Calculated properties

Calculations on the (11-20) surface of Al2CTe (R3m) (9.1 Å film) with DFT-PBEsol yield an electron affinity of 4.0 eV.
Calculations on a sheet of tungsten sulfoselenide (WSeS) (#164) (5 layers) with LAK (remark: doubtful) yield an electron affinity of 3.5 eV.
With PBE+D3(BJ), we obtain for a sheet of Sb$_2$SeTe$_2$ (#160) (2 layers) (remark: doubtful) an electron affinity of 4.9 eV.
With DFT-PBE, we obtain for a (0 1 0)-oriented surface of Ge$_2$STe (#8) (8.1 Å film) an electron affinity of 4.0 eV.
Calculations on a (1 1 0)-oriented surface of zinc cadmium oxide (ZnCdO$_2$) (#123) (4.5 Å film) with DFT (r2SCAN) yield an electron affinity of 4.3 eV.
With optB88-vdW, we obtain for a (1 0 0)-oriented surface of Cd$_2$HgMg$_2$Se$_4$Te (#5) (19.4 Å film) (remark: doubtful: the cells may differ in a second way, such as a distortion that only some of them made, so their differences needn't come from the stated change) an electron affinity of 4.9 eV.
With LAK, we obtain for a (11$\bar{2}$0)-oriented surface of PbSeSnTe (#160) (4.5 Å film) an electron affinity of 3.4 eV.
Calculations on a (1 0 0)-oriented surface of aluminium vanadate (AlVO$_4$) (#119) (7.4 Å film) with PBEsol+U yield an electron affinity of 6.3 eV.
With r2SCAN+D3(BJ), we obtain for a sheet of zirconium tin sulfide (ZrSnS$_4$) (#10) (1 layer) an electron affinity of 6.3 eV.
With PBEsol+D3, we obtain for the (100) surface of Mg5Se2Te3 (C2/m) (4.6 Å film) an electron affinity of 4.0 eV.
Calculations on the (110) surface of Cd2V2O7 (C2/m) (11.1 Å film) with DFT-PBE yield an electron affinity of 4.6 eV.
Calculations on a sheet of BrClHf$_2$N$_2$ (#160) (3 layers) with DFT (LDA) (remark: doubtful) yield an electron affinity of 4.2 eV.
When TiO2 (phase not stated) is measured, the electron affinity is 4.8 eV (single crystal, (110) face, derived from measured work function minus bulk Fermi level depth, UPS and conductivity). Calculations on the (110) surface of TiO2(B) (C2/m) (10.7 Å film) with RPBE yield an electron affinity of 4.3 eV.
Calculations on a (11$\bar{2}$0)-oriented surface of BInP$_2$ (#160) (5.4 Å film) with DFT-PBE yield an electron affinity of 4.2 eV.
Calculations on a (11$\bar{2}$0)-oriented surface of Al$_3$As$_3$In$_2$P$_2$ (#160) (8.1 Å film) with DFT-PBEsol yield an electron affinity of 4.2 eV.
Calculations on a (0001) film of aluminum oxide (Al$_2$O$_3$) (about 9 Å thick, with Ga for the outermost Al) with SCAN yield an electron affinity of 2.2 eV.
Calculations on a (1 0 0)-oriented surface of Pb$_5$SeTe$_4$ (#12) (13.2 Å film) with vdW-DF-cx yield an electron affinity of 3.9 eV.
With rev-vdW-DF2, we obtain for a sheet of In2TeSe (C2/m) (1 layer) an electron affinity of 4.1 eV.
With PBE+D3(BJ), we obtain for a sheet of 4H-cadmium(II) iodide (#186) (1 layer) an electron affinity of 3.8 eV.
Calculations on a (11$\bar{2}$0)-oriented surface of beryllium cadmium zinc selenide (BeCdZnSe$_3$) (#156) (7.9 Å film) with DFT-PBEsol yield an electron affinity of 3.8 eV.
With revPBE, we obtain for a sheet of S$_5$TeW$_3$ (#8) (1 layer) (remark: doubtful) an electron affinity of 3.1 eV.
Calculations on a sheet of GaInSeTe (#160) (3 layers) with DFT (r2SCAN) (remark: doubtful) yield an electron affinity of 4.8 eV.
Calculations on a sheet of Ga$_5$InS$_2$Se$_4$ with DFT (LDA) (remark: doubtful) yield an electron affinity of 3.9 eV.
With PBE+D3(BJ), we obtain for a (0 0 1)-oriented surface of diamond cubic tin (6.5 Å film, hydrogen-capped) an electron affinity of 3.5 eV.
Calculations on a sheet of Pt$_3$S$_2$Se$_3$Te with DFT-PBEsol yield an electron affinity of 4.3 eV.
With hybrid DFT (HSE06), we obtain for a (0 1 0)-oriented surface of hafnium titanate (HfTiO$_4$) (#7) (9.4 Å film) an electron affinity of 4.1 eV.
With vdW-DF, we obtain for a sheet of SSe$_3$W$_2$ (#8) (2 layers) (remark: doubtful) an electron affinity of 3.9 eV.
Calculations on a (11$\bar{2}$0)-oriented surface of AsIn$_4$NP$_2$ (#160) (6.1 Å film) with DFT-PBEsol yield an electron affinity of 4.5 eV.
Calculations on a (11$\bar{2}$0)-oriented surface of AlInPSb (#156) (8.5 Å film) with r2SCAN+D3(BJ) yield an electron affinity of 3.9 eV.
With HSE06@PBE, we obtain for the (11-20) surface of CdMgSSe (P3m1) (8.3 Å film) an electron affinity of 3.7 eV.
Calculations on a (1 0 0)-oriented surface of yttrium scandium indium nitride (Y$_2$ScInN$_4$) (#119) (9.6 Å film) with PBE0+D3(BJ) yield an electron affinity of 1.7 eV.
With PBE+U, we obtain for a (0001)-oriented surface of geikielite (magnesium metatitanate) (#148) (18.5 Å film) an electron affinity of 1.6 eV.